Calculated properties

At the rev-vdW-DF2 level, an ordered monolayer of the alkene C8H3F5 (Si-H* + R-CH=CH2 → Si-CH2CH2R*, R = pentafluorophenyl) on (111) face of Si with one Si–H bond per top-layer atom (2-molecule cell, 3.13 molecules/nm²) (remark: not checked against measurements) shows an energy of reaction per attached molecule starting from the unfunctionalised substrate and the gas (negative if downhill) of -1.71 eV and an areal reaction energy ΔE/A (uncoated surface and gas as reference, ΔE < 0 favorable) of -5.3 eV/nm².
At the optB88-vdW on rev-vdW-DF2 geometries level, an ordered monolayer of the thiol C11H25NS (R-SH → RS* + ½ H2, R = 11-aminoundecyl) on bare TiN(100) (3.2 molecules per nm², 2 per cell) (remark: not checked against measurements) shows an energy of reaction per attached molecule starting from the unfunctionalised substrate and the gas (negative if downhill) of -2.60 eV.
According to BEEF-vdW on rev-vdW-DF2 geometries, an ordered monolayer of the phosphonic acid C11H26NO3P (R-PO(OH)2 → RPO3H* + ½ H2, R = 11-aminoundecyl) on clean Pt(111) single-crystal surface (1-molecule cell, 5 molecules/nm²) (remark: not checked against measurements; includes a rearrangement of the surface) has an energy of reaction per attached molecule starting from the unfunctionalised substrate and the gas (negative if downhill) of -0.85 eV.
According to r²SCAN+rVV10 on rev-vdW-DF2 geometries, an ordered monolayer of the alcohol C8H18O (R-OH → RO* + H*, R = octyl, H* on a surface anion) on uncovered (110) surface of TiO2 with the rutile structure (1-molecule cell, 2.61 molecules/nm²) (remark: not checked against measurements; sensitive to the slab's thickness) has an energy of reaction per attached molecule starting from the unfunctionalised substrate and the gas (negative if downhill) of -1.82 eV.
At the rev-vdW-DF2 level, an ordered monolayer of the alkyne C8H6 (R-C≡CH → RCC* + ½ H2, R = phenyl) on bare Ag(111) (3.47 molecules per nm², 1 per cell) (remark: not checked against measurements) shows an energy of reaction per attached molecule starting from the unfunctionalised substrate and the gas (negative if downhill) of -0.32 eV, an areal reaction energy ΔE/A (uncoated surface and gas as reference, ΔE < 0 favorable) of -1.1 eV/nm² and a work function of the unfunctionalized surface of 4.76 eV.
At the BEEF-vdW on rev-vdW-DF2 geometries level, an ordered monolayer of the carboxylic acid C7H5F9O2 (R-COOH → RCOO* + ½ H2, R = 1H,1H,2H,2H-perfluorohexyl) on clean Ta(110) single-crystal surface (2-molecule cell, 3.72 molecules/nm²) (remark: not checked against measurements; a carboxylate has bent over, and binds through its carbon too) shows an energy of reaction per attached molecule starting from the unfunctionalised substrate and the gas (negative if downhill) of -3.50 eV.
At the BEEF-vdW on rev-vdW-DF2 geometries level, an ordered monolayer of the carboxylic acid C13H26O2 (R-COOH → RCOO* + ½ H2, R = dodecyl) on clean Al(111) single-crystal surface (1-molecule cell, 3.63 molecules/nm²) (remark: not checked against measurements; a thicker slab binds a little more weakly) shows an energy of reaction per attached molecule starting from the unfunctionalised substrate and the gas (negative if downhill) of -2.41 eV.
At the BEEF-vdW on rev-vdW-DF2 geometries level, an ordered monolayer of the thiol C12H23F3S (R-SH → RS* + H*, R = 12,12,12-trifluorododecyl, H* on a surface anion) on bare wurtzite ZnO(10-10) (1-molecule cell, 2.98 molecules/nm²) (remark: not checked against measurements) shows an energy of reaction per attached molecule starting from the unfunctionalised substrate and the gas (negative if downhill) of -2.53 eV.
According to rev-vdW-DF2, an ordered monolayer of the thiol C11H22S (R-SH → RS* + ½ H2, R = undec-10-enyl) on bare Ir(111) (3.93 molecules per nm², 1 per cell) (remark: not checked against measurements; a thicker slab probably binds a little more strongly) has an energy of reaction per attached molecule starting from the unfunctionalised substrate and the gas (negative if downhill) of -2.61 eV and an areal reaction energy ΔE/A (uncoated surface and gas as reference, ΔE < 0 favorable) of -10.2 eV/nm².
According to r²SCAN+rVV10 on rev-vdW-DF2 geometries, an ordered monolayer of the sulfonic acid C12H26O3S (R-SO3H → RSO3* + H*, R = dodecyl, H* on a surface anion) on clean (10-10) facet of AlN (2-molecule cell, 4.32 molecules/nm²) (remark: not checked against measurements) has an energy of reaction per attached molecule starting from the unfunctionalised substrate and the gas (negative if downhill) of -5.55 eV.
According to r²SCAN+rVV10 on rev-vdW-DF2 geometries, an ordered monolayer of the alcohol C10H5F17O (R-OH → RO* + ½ H2, R = 1H,1H,2H,2H-perfluorodecyl) on bare Mo(110) (2.86 molecules per nm², 1 per cell) (remark: not checked against measurements) has an energy of reaction per attached molecule starting from the unfunctionalised substrate and the gas (negative if downhill) of -2.67 eV and a work function of the unfunctionalized surface of 4.76 eV.
According to optB88-vdW on rev-vdW-DF2 geometries, an ordered monolayer of the alcohol C10H5F17O (R-OH → RO* + H*, R = 1H,1H,2H,2H-perfluorodecyl, H* on a surface anion) on unmodified ZrO2(-111) in the monoclinic phase (3-molecule cell, 3.38 molecules/nm²) (remark: not checked against measurements; protons moved, so the layer isn't quite the equation's product) has an energy of reaction per attached molecule starting from the unfunctionalised substrate and the gas (negative if downhill) of -2.48 eV.
According to r²SCAN+rVV10 on rev-vdW-DF2 geometries, an ordered monolayer of the phosphonic acid C11H26NO3P (R-PO(OH)2 → RPO3H* + ½ H2, R = 11-aminoundecyl) on clean (110) facet of RuAl (2-molecule cell, 3.19 molecules/nm²) (remark: not checked against measurements; r2SCAN+rVV10's magnetism here may be an artefact) has an energy of reaction per attached molecule starting from the unfunctionalised substrate and the gas (negative if downhill) of -3.03 eV and a work function of the unfunctionalized surface of 4.82 eV.
According to BEEF-vdW on rev-vdW-DF2 geometries, an ordered monolayer of the amine C8H19N (R-NH2 → RNH2*, R = octyl) on clean (100) facet of MgO (1-molecule cell, 3.79 molecules/nm²) (remark: not checked against measurements) has an energy of reaction per attached molecule starting from the unfunctionalised substrate and the gas (negative if downhill) of -0.92 eV.
According to BEEF-vdW on rev-vdW-DF2 geometries, an ordered monolayer of the carboxylic acid C7H6O2 (R-COOH → RCOO* + H*, R = phenyl, H* on a surface anion) on pristine α-Al2O3(1-102) (2-molecule cell, 2.74 molecules/nm²) (remark: not checked against measurements) has an energy of reaction per attached molecule starting from the unfunctionalised substrate and the gas (negative if downhill) of -2.78 eV.
According to BEEF-vdW on rev-vdW-DF2 geometries, an ordered monolayer of the carboxylic acid C13H23F3O2 (R-COOH → RCOO* + H*, R = 12,12,12-trifluorododecyl, H* on a surface anion) on clean (10-10) facet of GaN (2-molecule cell, 4.06 molecules/nm²) (remark: not checked against measurements) has an energy of reaction per attached molecule starting from the unfunctionalised substrate and the gas (negative if downhill) of -3.74 eV.